Simulation summary

| crystal | symmetry | system | method | remark | result | expt. |
|---|---|---|---|---|---|---|
| BaRh<sub>2</sub>GeP | I4mm | - | DFT-r2SCAN | - | electronic density of states near the Fermi level (within about 0.2 eV) 0.381 states/eV per atom | - |
| Ca<sub>3</sub>MgIn | Cmcm | (001) face, 8.2 Å film | DFT-PBEsol | - | electronic density of states near the Fermi level (within about 0.2 eV) 0.771 states/eV per atom | - |
| RhNiP | P-62m | - | optB88-vdW | - | electronic density of states near the Fermi level (within about 0.2 eV) 0.481 states/eV per atom | - |
| Au<sub>3</sub>Cu<sub>2</sub> | Immm | (001) face, 15.0 Å film | DFT-PBEsol | - | electronic density of states near the Fermi level (within about 0.2 eV) 0.296 states/eV per atom | - |
| HfTiMo<sub>2</sub>N<sub>4</sub> | C2/m | (010) face, 5.8 Å film | DFT-PBEsol | - | electronic density of states near the Fermi level (within about 0.2 eV) 0.471 states/eV per atom | - |
| LuNi | - | (010) slab, about 8 Å thick, with Sc for the outermost Lu | DFT-r2SCAN | - | electronic density of states near the Fermi level (within about 0.2 eV) 0.767 states/eV per atom | - |
| PtV<sub>2</sub>S<sub>6</sub> | C2/m | 2D sheet, 2 layers | rVV10 | - | electronic density of states near the Fermi level (within about 0.2 eV) 0.197 states/eV per atom | - |
| Hf4GeC2P | P-6m2 | (11-20) surface, 6.6 Å film | DFT-PBEsol | - | electronic density of states near the Fermi level (within about 0.2 eV) 0.518 states/eV per atom | - |
| Sc<sub>3</sub>PdO | I4/mcm | (100) face, 9.0 Å film | DFT-HSE06 | - | electronic density of states near the Fermi level (within about 0.2 eV) 0.558 states/eV per atom | - |
| Zr<sub>2</sub>TaTe<sub>6</sub> | C2/m | 2D sheet, 1 layer | MS1 | - | electronic density of states near the Fermi level (within about 0.2 eV) 0.465 states/eV per atom | - |
| corundum-type vanadium(III) oxide | R-3c | - | TM | - | electronic density of states near the Fermi level (within about 0.2 eV) 0.594 states/eV per atom; spin polarization around the Fermi energy 92.77 %; max. atomic spin moment m<sub>s</sub> 1.858 μB | ordered moment = 1.2 μB (for V) |
| BaPt<sub>2</sub>AsSb | P2<sub>1</sub>/m | (010) face, 9.3 Å film | DFT-r2SCAN | doubtful: the cells may differ in a second way, such as a distortion that only some of them made, so their differences needn't come from the stated change | electronic density of states near the Fermi level (within about 0.2 eV) 0.422 states/eV per atom | - |